Within r²SCAN+rVV10, a 2-atom Pt cluster on β-Si3N4(10-10) with 4.5 NH2 and 4.5 NH per nm² (unreacted with the surface) (remark: this method missed its lab check; may include a change of the surface itself; an atom lies within the surface; a lower flat form between the capping groups may have been missed) is found to have a flat-lying to heaped or upright conversion energy of 0.36 eV.
An ordered monolayer of the amine C12H27N (R-NH2 → RNH2*, R = dodecyl) on adsorbate-free TiC(100) (molecules packed at 4.29 per nm², 2 to a cell) was studied in r²SCAN+rVV10 on rev-vdW-DF2 geometries (remark: this kind of calculation missed its lab check; such changes were mostly too negative), where its ΔΦ equals -2.34 eV.
An O atom (bonded to 1 In and 2 Ga; 3.46 Å from the defect) at interstitial H (charge -1; as H on metal; nearest metals Ga at 1.5 Å, Ga at 2.8 Å, Ga at 3.0 Å, Ga at 3.3 Å and In at 3.4 Å) in indium gallium oxide (amorphous, 1 In per 2 Ga) was studied in LAK on r²SCAN geometries (remark: such values missed their lab check; a learned potential made the glass; usually not the lowest form at this charge), where its nuclear quadrupole coupling constant C_Q of ¹⁷O equals 4.31 MHz.
Within DFT-LDA, Y:HfO<sub>2</sub> in the antipolar Pbca phase, 6.25 cation% Y, with compensating V_O on 1.56% of O sites (in-plane lattice fixed to the polar phase's (111) plane at -2% biaxial strain, most stable orientation of this phase, one Hf<sub>30</sub>Y<sub>2</sub>O<sub>63</sub> special quasirandom structure) (remark: not checked against measurements) is found to have an energy above the polar Pca2_1 film of -11.3 meV per formula unit.
Within transition-state theory on PBEsol with r²SCAN+rVV10's prefactor, an isolated Ir adatom at an Zn-alloyed B-type step edge on Ir(111) (Zn in alternate edge sites) (remark: the same calculation in r2SCAN+rVV10 missed its lab check on barriers; the adatom is metastable, as it's lower once it enters or rearranges the surface; the added element's arrangement is assumed; the prefactor is assumed, and may be tenfold off) is found to have a Γ<sub>ex</sub> per path for step descent at 25 °C of 1100 s⁻¹, a Γ<sub>ex</sub> per path for step descent at 100 °C of 83000 s⁻¹, a Γ<sub>ex</sub> per path for step descent at 250 °C of 1.1e+07 s⁻¹ and a Γ<sub>ex</sub> per path for step descent at 400 °C of 1.7e+08 s⁻¹.
The Ti<sub>Hf</sub>–Ba<sub>Hf</sub> center in monoclinic hafnia (charge -3, spin 1/2, about C1 symmetry, nucleus: Ti with 6 O at 1.83 to 2.24 Å, part of the defect and with the most spin) was studied in DD-PBE0 on HSE06 geometries (remark: not checked against measurements; the sign means little, as η is near 1), where its ⁴⁷Ti quadrupolar coupling constant equals 20.0 MHz.
Within HSE06 ΔSCF on r²SCAN geometries, an In atom (neighbours O at 2.03, 2.03, 2.16, 2.21 and 2.30 Å; nearest metal In at 3.11 Å; 2.54 Å from the defect) at interstitial H (charge +1; as a hydroxyl; nearest metals In at 2.5 Å, In at 2.6 Å, In at 2.7 Å, In at 2.8 Å and Zn at 2.9 Å) in indium zinc oxide (amorphous, 5 In per 1 Zn) (remark: not checked against measurements; a learned potential made the glass; without the cell's charged background, about 0.2 eV higher per unit of positive charge) is found to have an indium 3d core-level binding energy minus its mean value in the film without defects of 0.40 eV.
Al(CH<sub>3</sub>)<sub>2</sub>* → Al(CH<sub>3</sub>)* + CH<sub>3</sub>* on aluminum-terminated D0₂₃-phase ZrAl<sub>3</sub>(110) was studied in harmonic transition-state theory on rev-vdW-DF2 (remark: this method missed its lab check on barriers), where its 200 °C forward rate constant, log10(k/s⁻¹) equals 12.6, its 300 °C forward rate constant, log10(k/s⁻¹) equals 12.7, its 400 °C forward rate constant, log10(k/s⁻¹) equals 12.7 and its log10 of the reverse rate coefficient in s⁻¹ per surface site at 300 °C, for unit coverages of the reacting species equals 10.9.